DFT results

| crystal | space group | theory | remark | E_form [eV atom⁻¹] | measured |
|---|---|---|---|---|---|
| SrScAg2 | P4/mmm | GGA-PBEsol | - | -0.24 | - |
| LaSiZn | P4/nmm | PET-OMAD-S (machine-learned potential) | - | -0.45 | - |
| Sr4TeSe3 | R-3m | AM05 | doubtful: it includes the strain energy of another functional's geometry | -1.94 | - |
| Ag5In | P-62m | MACE-MPA-0 (machine-learned potential) | - | -0.04 | - |
| Mg5S2Se2Te | R3m | r2SCAN+D3(BJ) | - | -1.44 | - |
| Au4Ba2InMgZn4 | C2/m | vdW-DF-cx | doubtful: it includes the strain energy of another functional's geometry | -0.45 | - |
| C3Cr2Ti2 | C2/m | OFR2 | doubtful: it includes the strain energy of another functional's geometry | -0.61 | - |
| Ba2SrNa | P4mm | HSE06 | doubtful: it includes the strain energy of another functional's geometry | 0.03 | - |
| As2TiZr | R-3m | LDA | - | -1.05 | - |
| NiS | F-43m | GGA-PBEsol | - | -0.40 | NiS (millerite, R3m): formation enthalpy -82 kJ/mol (298.15 K) |
| Au3Bi2Ga | I4/mmm | r2SCAN+SOC | - | 0.06 | - |
| Na2HgTe2 | I4/mmm | r2SCAN+D3(BJ) | - | -0.69 | - |
| CdHg2S5SeZn3 | Cm | r2SCAN+rVV10 | - | -0.70 | - |
| Al2TaTi | P2/m | LDA | doubtful: it includes the strain energy of another functional's geometry | -0.12 | - |
| Al2Au2BaMg | P-3m1 | GGA-PBEsol | - | -0.58 | - |
| HfSe | P-6m2 | SCAN | doubtful: it includes the strain energy of another functional's geometry | -1.27 | - |
| CuRh2 | I4/mmm | r²SCAN | - | 0.07 | - |
| Ga2Al3N5 | R3m | GGA-PBEsol | - | -1.14 | - |
| Al2Co3Mg | P4/mmm | SCAN | - | -0.40 | - |
| Al3As4In2Sb | R3m | r²SCAN | - | -0.44 | - |
| Pt4SiSn3Ti4 | P-43m | LDA | - | -0.89 | - |
| B2PSb | I-42d | r²SCAN | - | -0.02 | - |
| AlCl6Cs2Li | Fm-3m | r²SCAN | - | -2.08 | - |
| NiSiV | Imma | HSE06 | - | -0.56 | - |
| Sc2Te | I4/mmm | PET-OMat-S (machine-learned potential) | - | -0.77 | - |
| RuNi8 | I4/mmm | LDA | doubtful: it includes the strain energy of another functional's geometry | 0.08 | - |
| Ga2In2Y | I4/mmm | r²SCAN | - | -0.17 | - |
| Heusler AlCu2Hf | Fm-3m | HSE06 | - | -0.34 | - |
| GeTa | Fm-3m | r2SCAN-L | - | 0.13 | - |
| Ba5SSeTe3 | Cm | optB88-vdW | doubtful: it includes the strain energy of another functional's geometry | -2.03 | - |
| RhTaZr2 | P4/mmm | r²SCAN | - | -0.39 | - |
| Nb2Ta2Zr | C2/m | PET-OMAD-S (machine-learned potential) | - | 0.05 | - |